one-shot HSE06 on r2SCAN+rVV10 orbitals and geometries predicts that a substrate-free ZrO2 film 8 cation layers thick, cut parallel to the (011) plane of the non-polar Pbcn crystal (H2O adsorbed on both surfaces at 3 per 38 Å² each, indexed to lattice parameters 5.0, 5.6 and 5.2 Å) (remark: the same calculation in r2SCAN+rVV10 missed its lab check; the Pbcn crystal isn't quite a minimum; rough, as the bare film leaves this phase) has a ΔE per adsorbed H2O with respect to the clean film (negative when adsorption is favored) of -1.263 eV.